DFT results

[r²SCAN] Sc-Ru-Pd compound Sc6Ru3Pd2 (space group Immm): volumetric mass density = 6.584 g/cc, average nearest-neighbor distance ⟨d_NN⟩ = 2.766 angstrom, cell length a = 4.574 angstrom, b = 6.350 angstrom, unit-cell parameter c = 13.65 angstrom, Pd-site bond length averaged over the 8 nearest neighbours = 2.804 angstrom
[PBEsol] Fe-Mn-Ni compound Fe3MnNi8 (space group C2/m): volumetric mass density = 8.908 g/cc, average nearest-neighbor distance ⟨d_NN⟩ = 2.454 angstrom, cell length a = 8.573 angstrom, b = 4.953 angstrom, unit-cell parameter c = 6.077 angstrom, ∠(a, c) of the conventional cell = 90.32 deg
[PBEsol] Mn-Co compound MnCo7 (space group Fm-3m), under biaxial strain of +0.5% in the (110) plane: volumetric mass density = 9.165 g/cc, average nearest-neighbor distance ⟨d_NN⟩ = 2.453 angstrom, shortest Mn nearest-neighbour distance = 2.453 angstrom, maximum first-shell Mn–neighbour separation r_max = 2.471 angstrom, ε_zz (z normal to the (110) plane) = -0.245 %
[r²SCAN] Ir-Cu-Mg-Ga compound IrCuMgGa (space group I-4m2): volumetric mass density = 10.36 g/cc, average nearest-neighbor distance ⟨d_NN⟩ = 2.658 angstrom, cell length a = 4.007 angstrom, unit-cell parameter c = 6.984 angstrom, Mg-site bond length averaged over the 12 nearest neighbours = 2.716 angstrom
[r²SCAN] Mg-Ti-Ga compound MgTi2Ga (space group I-4m2): volumetric mass density = 4.607 g/cc, average nearest-neighbor distance ⟨d_NN⟩ = 2.767 angstrom, cell length a = 3.913 angstrom, unit-cell parameter c = 8.936 angstrom, Ti-site bond length averaged over the 12 nearest neighbours = 2.902 angstrom
[r²SCAN] Zr-Mo compound Zr7Mo (space group I4/mmm): volumetric mass density = 6.977 g/cc, average nearest-neighbor distance ⟨d_NN⟩ = 2.999 angstrom, cell length a = 4.931 angstrom, unit-cell parameter c = 14.38 angstrom, average distance from the Zr site to its first coordination shell = 3.205 angstrom
[PBEsol] Rh-Cu-Ni-Ga compound Rh6CuNiGa8 (space group I4/mmm): volumetric mass density = 10.19 g/cc, average nearest-neighbor distance ⟨d_NN⟩ = 2.565 angstrom, cell length a = 4.200 angstrom, unit-cell parameter c = 23.98 angstrom, Ni-site bond length averaged over the 8 nearest neighbours = 2.532 angstrom
[PBEsol] Tl2SrZn2S4 (thallium strontium zinc sulfide) (space group C2/m): volumetric mass density = 5.710 g/cc, average nearest-neighbor distance ⟨d_NN⟩ = 2.558 angstrom, cell length a = 15.54 angstrom, b = 3.932 angstrom, unit-cell parameter c = 7.629 angstrom, ∠(a, c) of the conventional cell = 109.6 deg
[r²SCAN] Nb4Ni3Ir5 (space group Pm): volumetric mass density = 14.22 g/cc, average nearest-neighbor distance ⟨d_NN⟩ = 2.536 angstrom, cell length a = 4.872 angstrom, b = 8.295 angstrom, unit-cell parameter c = 4.942 angstrom, ∠(a, c) of the conventional cell = 118.1 deg
[r2SCAN+rVV10] In3NbP2Cl2 (space group Fmm2): volumetric mass density = 4.835 g/cc, average nearest-neighbor distance ⟨d_NN⟩ = 2.542 angstrom, cell length a = 11.22 angstrom, b = 11.22 angstrom, unit-cell parameter c = 6.225 angstrom, average distance from the In site to its first coordination shell = 2.928 angstrom
[PBEsol] Mn-Co-Fe compound Mn4Co3Fe (space group P4/mmm): volumetric mass density = 8.559 g/cc, average nearest-neighbor distance ⟨d_NN⟩ = 2.421 angstrom, cell length a = 2.797 angstrom, unit-cell parameter c = 11.22 angstrom, Fe-site bond length averaged over the 8 nearest neighbours = 2.410 angstrom
[r²SCAN] Ga5N3As2 (space group Cm): volumetric mass density = 5.891 g/cc, average nearest-neighbor distance ⟨d_NN⟩ = 2.061 angstrom, cell length a = 11.54 angstrom, b = 3.517 angstrom, unit-cell parameter c = 8.672 angstrom, ∠(a, c) of the conventional cell = 120.0 deg
[r²SCAN] SnGeSi2O8 (space group Pm): volumetric mass density = 5.644 g/cc, average nearest-neighbor distance ⟨d_NN⟩ = 1.829 angstrom, cell length a = 4.355 angstrom, b = 2.863 angstrom, unit-cell parameter c = 8.863 angstrom, ∠(a, c) of the conventional cell = 90.11 deg
[r2SCAN+rVV10] WZrSe4 (tungsten zirconium selenide) (space group Cmm2): volumetric mass density = 7.035 g/cc, average nearest-neighbor distance ⟨d_NN⟩ = 2.578 angstrom, cell length a = 3.469 angstrom, b = 13.21 angstrom, unit-cell parameter c = 6.088 angstrom, Zr-site bond length averaged over the 6 nearest neighbours = 2.678 angstrom
[r²SCAN] VCu6In (space group P4/mmm) (remark: not the ground state): volumetric mass density = 8.641 g/cc, average nearest-neighbor distance ⟨d_NN⟩ = 2.594 angstrom, cell length a = 3.836 angstrom, unit-cell parameter c = 7.145 angstrom, Cu-site bond length averaged over the 12 nearest neighbours = 2.652 angstrom
[r²SCAN] Cd2Zn5Se7 (cadmium zinc selenide) (space group R3m): volumetric mass density = 5.369 g/cc, average nearest-neighbor distance ⟨d_NN⟩ = 2.475 angstrom, cell length a = 4.088 angstrom, unit-cell parameter c = 70.81 angstrom, Se-site bond length averaged over the 4 nearest neighbours = 2.515 angstrom